activated complex in the gas-phase protolytic reaction between RuCl2(CO)3 and CH3OH that yields Ru(CH3O)Cl(CO)3 and HCl, singlet PES
functional: ωB97X-V
magnitude of the imaginary wavenumber: 235 cm⁻¹
Hirshfeld partial charge summed over the first reactant's atoms: 0.20 e

cubic Si [Fd-3m, no. 227], Au on an interstitial site at the 90° Lomer dislocation, Burgers vector 1/2⟨110⟩, line along ⟨110⟩, glide plane (001), core structure: 5/7 ring, one defect per 15.4 Å of line
functional: r²SCAN
remark: the crystal between the cell's cores is strongly sheared
Au nearest-neighbour distance at the dislocation core (q = 0): 2.51 Å
Löwdin atomic charge of Au at the dislocation core (defect charge state 0): 0.63 e
Hirshfeld magnetic moment of Au at the dislocation core in charge state 0: 0.07 Bohr magnetons
core-centre distance of the minimum-energy site, charge 0: 2.5 Å
excess Voronoi volume, in the undecorated dislocation core, of the lowest-energy site for defect charge 0: 12.8 %

acidic Si–O hydrolysis (cluster: SiF3-OSiH3, model for: SiO2, etchant: aq. H3O⁺), A-type (associative) path, +1 explicit H2O, 1 M etchant
functional: ωB97M-V/C-PCM//B3LYP-D4
remark: this method missed its lab check; the change with temperature is unreliable; with so few waters the barrier may be far off
log10 of the per-bond transition state theory rate in s⁻¹ at 80 °C in 1 M etchant: -4.5
log10 of the per-bond transition state theory rate in s⁻¹ at 160 °C in 1 M etchant: -3.0

(001) surface of monoclinic ZrO2, bare and reconstructed, recoil ejection of O from the surface, single recoil event of 10.22 eV, outermost O knocked outward at 0° to the surface normal, 2 O-Zr bonds to the substrate, 1.07 nm² supercell at 0 K
functional: r²SCAN molecular dynamics
increase in potential energy at t = 4.99 fs: 1.73 eV
increase in potential energy at t = 10.82 fs: 4.81 eV
increase in potential energy at t = 16.99 fs: 6.60 eV
increase in potential energy at t = 26.04 fs: 7.73 eV
increase in potential energy at t = 37.22 fs: 8.50 eV
increase in potential energy at t = 50.97 fs: 9.00 eV

GaMe3 adsorbed on bare diamond(100), with symmetric dimers (2×1), coverage 0.99 per nm², reacted: split into GaCH3 (on C) and 2 × CH3 (on C), 2 Ga-C bonds opened
functional: r²SCAN+rVV10
remark: this method missed its lab check; other products may be lower
reactive adsorption energy from the gas (negative if exothermic): -5.34 eV

monoclinic HfO2 [P21/c, no. 14], nitrogen–copper complex (N(O)–Cu(i)), charge -1, spin 1/2, on the O site with 4 Hf at a mean 2.20 Å, about C1 symmetry, nucleus: Hf with 7 O at 2.03 to 2.29 Å, 4.3 Å from the atom with the most spin
functional: r²SCAN on HSE06 geometries
remark: hardly checked against measurements for such a metal; this charge is never the stable one; the orbital term is left out, and may be large; the isotropic part lacks core polarization
A_iso(¹⁷⁷Hf): 39.1 MHz
dipolar ¹⁷⁷Hf hyperfine coupling constant T (A∥ = a_iso + 2T): 1.15 MHz

polar o-phase (Pca21) Hf0.5Zr0.5O2 (101) film with 8 layers of metal ions and vacuum on both sides, [001] polar axis, Hf and Zr on alternating atomic planes, NH3 adsorbed on both surfaces at 1 per 37 Å² each
functional: r²SCAN+rVV10
remark: not checked against measurements; it may have no barrier to the lower form; only metastable
effective coordination number (ECoN) of cation layer 7 from the positive polar face: 6.2
effective coordination number (ECoN) of cation layer 8 from the positive polar face: 5.6

alpha-quartz GeO2 [P3121], Al on Ge's site next to Si on Ge's site, charge -1, C1 symmetry, local vibrational mode: the 3rd highest of 11
functional: PBEsol at r²SCAN's lattice
remark: its lab check passed, but had no case like this; may lie within the host's longitudinal optical band
harmonic frequency: 967 cm⁻¹

MgZnSe2 [P-4m2], Sb on Zn's site, an ordered alloy, with the pure elements as reservoirs
functional: HSE
remark: not checked against measurements
formation energy E_f of the defect with charge -1 for a Fermi level at the top of the valence band: 5.86 eV

interstitially incorporated Ir in amorphous Si2N2O, charge state 0, averaged over the lowest-energy site in each cell
functional: r²SCAN
remark: this method missed its lab check; a learned potential made the glass; the guest binds to a flaw of the glass in some cells
nearest-neighbor distance of Ir: 1.98 Å

cubic RhAl [Pm-3m, no. 221], free-standing (110) nanofilm (thickness 5.05 nm), 24-atomic-layer-thick film
functional: RPBE on rescaled r²SCAN geometries
density of states at the Fermi level: 0.271 states/(eV atom)

*CH3CH(CH3)NCHCH → *CH3C(CH3)NCHCH + *H on NiAl(100) (Al-terminated)
functional: RPBE//rev-vdW-DF2
transition-state energy relative to the adsorbed reactant: 1.11 eV

Pt(CH3)2(CO)2 + OH → Pt(CH2)(CH3)(CO)2 + H2O TS (abstraction, gas phase), S = 1/2 pathway
functional: ωB97X-D3(BJ)
C···H separation in the bond undergoing cleavage: 1.16 Å
Mayer bond order of the breaking C–H bond: 0.77
incipient O–H bond distance: 1.47 Å
O–H Mayer bond order (forming bond): 0.27

α-cristobalite SiO2(101) with a single-silanol surface concentration of 4.9 × 10¹⁴ cm⁻², reaction O-Si(SiCl3)(OH)2* + H2O → O-Si(OH)3* + SiHCl3 (co-reactant's ligand exchange; following O-H* + Si2Cl6 → O-Si(SiCl3)Cl2* + HCl and then O-Si(SiCl3)Cl2* + H2O → O-Si(SiCl3)Cl(OH)* + HCl and then O-Si(SiCl3)Cl(OH)* + H2O → O-Si(SiCl3)(OH)2* + HCl; the grafted Si is bonded to one O of the surface; SiCl3 = trichlorosilyl), simulation box cross-sectional area: 1.63 nm2
functional: HSE06-D3(BJ)//r²SCAN+rVV10 with a CCSD(T) cluster correction
remark: not checked against measurements
reactant Ead (negative for exothermic adsorption): -0.76 eV
reaction energy after byproduct desorption, relative to the separated reactants: -1.03 eV
ΔE (separated reactants → adsorbed products, before desorption): -1.63 eV
energy required to desorb the gaseous product: 0.60 eV

clean AlN(000-1)-2×2 with Al adatoms, reaction AlCl3(g) → AlCl2* + Cl* (dissociative adsorption; AlCl2 goes to the N rest atom and Cl to the Al adatom) at an adatom and the nearest rest atom (bare Al and bare N), 1.00 nm² cell
functional: rev-vdW-DF2//r²SCAN+rVV10
remark: not checked against measurements
reactant Ead (negative for exothermic adsorption): -5.04 eV
E(product) − E(separated reactants): -5.71 eV

bare β-Si3N4(10-10), O atom (bonded to H and C, and to Si of the surface) of intact adsorbed MeOH, coverage 0.76 per nm²
functional: r²SCAN ΔSCF on r²SCAN+rVV10 geometries
remark: not checked against measurements
O 1s core-electron binding energy shift (ΔCEBE) relative to O bonded to H and C in an isolated methanol molecule: 3.13 eV
initial-state part of the O 1s shift (relative to O bonded to H and C in gaseous MeOH): 4.90 eV
final-state (screening) part of the O 1s shift (relative to O bonded to H and C in gaseous MeOH): -1.77 eV